Calculated properties

Compound & System & Theory & Remark & Result \\
\hline
the aqueous cleavage of the Si-N bond of Si(CH3)2(NH2)-NHSiH3 (a cluster model of SiCN) by H3PO4 & 3 further explicit waters, etchant at 1 mol/L, associative path & PBE0-D3(BJ)/SMD//B3LYP-D4 & this method missed its lab check; the change with temperature is unreliable; ωB97M-V's Si-N barriers are far below those from measured etch rates & log10 of the Eyring rate constant per bond (s⁻¹) at 80 °C and 1 M etchant 7.2; log10 of the Eyring rate constant per bond (s⁻¹) at 160 °C and 1 M etchant 8.0 \\
cleavage of the Hf-O bond in HfF$_3$-OSi(OH)$_3$ (a model cluster for Hf silicate) by aqueous HCl & microsolvated by 3 additional H2O, c(preassociated etchant) = 1 mol/L, entering ligand first adds to the metal center & LC-ωPBE-D3(BJ)/SMD//B3LYP-D4 & this method missed its lab check; the change with temperature is unreliable; the metal has fewer neighbors than in many solids, so may react far more easily than its film; the metal may hold too few waters; ωB97M-V's barriers on metals are below measured ones; forms with a further bridge, which can be much lower, were left out & log10(k$_{Eyring}$/s⁻¹) per bond at 80 °C with 1 mol/L pre-associated etchant 8.5 \\
reaction of HF$_2$⁻(aq) with the low-k SiOCH model cluster Si(OSiH$_3$)$_3$-CH$_3$ that cleaves the Si–C bond & extra explicit waters: 3, etchant: 1 M, mechanism: associative & ωB97M-V/C-PCM//B3LYP-D4 & this method missed its lab check; the change with temperature is unreliable & log10 of the Eyring rate constant per bond (s⁻¹) at 80 °C and 1 M etchant -14.0 \\
the aqueous cleavage of the Si-Si bond of SiH2(OH)-SiF3 (a cluster model of silicon) by HF & 3 further explicit waters, etchant at 1 mol/L, associative path & r²SCAN-D4/SMD//B3LYP-D4 & this method missed its lab check; the change with temperature is unreliable & log10 of the Eyring rate constant per bond (s⁻¹) at 80 °C and 1 M etchant 4.7 \\
Ge–O bond breaking by H$_3$PO$_4$(aq) in the oxide of SiGe modeled as a Ge(OH)$_3$-OSi(OH)$_3$ cluster & extra explicit waters: 3, etchant: 1 M, mechanism: associative & LC-ωPBE-D3(BJ)/SMD//B3LYP-D4 & this method missed its lab check; the change with temperature is unreliable & log10 of the Eyring rate constant per bond (s⁻¹) at 80 °C and 1 M etchant 4.7; log10 of the Eyring rate constant per bond (s⁻¹) at 160 °C and 1 M etchant 3.9 \\
NH$_4$⁺-assisted Ge–Si cleavage by aqueous HF$_2$⁻ in the GeH$_2$(SiH$_3$)-SiH$_3$ model of SiGe & 1 M pre-complexed etchant, +3 explicit H2O, direct reaction, no adduct formed & LC-ωPBE-D3(BJ)/SMD//B3LYP-D4 & this method missed its lab check; the change with temperature is unreliable; ωB97M-V's barriers for Ge and SiGe are far above those from measured etch rates & log10(k$_{Eyring}$/s⁻¹) per bond at 80 °C with 1 mol/L pre-associated etchant -14.4 \\
aqueous In(OH)$_2$(H$_2$O)-NH$_2$ + H$_3$PO$_4$ reaction (In–N cleavage, InN cluster model) & plus 3 explicit H2O, etchant conc. 1 M, route beginning with attachment of the incoming group to the metal & ωB97M-V/C-PCM//B3LYP-D4 & this method missed its lab check; the change with temperature is unreliable; the metal has fewer neighbors than in many solids, so may react far more easily than its film; the metal may hold too few waters; ωB97M-V's barriers on metals are below measured ones & log10 of the Eyring rate constant per bond (s⁻¹) at 80 °C and 1 M etchant 2.9; log10 of the Eyring rate constant per bond (s⁻¹) at 160 °C and 1 M etchant 4.7 \\
aqueous cleavage of the Hf-O bond of Hf(OH)3-OTi(OH)3 (a cluster model of doped or mixed HfO2) by water & hydrolytic cleavage in neat water with 3 additional explicit waters & PBE0-D3(BJ)/SMD//B3LYP-D4 & this method missed its lab check; the change with temperature is unreliable; the metal has fewer neighbors than in many solids, so may react far more easily than its film; the metal may hold too few waters; ωB97M-V's barriers on metals are below measured ones; forms with a further bridge, which can be much lower, were left out & log10 of the Eyring rate constant per bond (s⁻¹) in pure water at 80 °C 2.7; log10 of the Eyring rate constant per bond (s⁻¹) in pure water at 160 °C 4.3 \\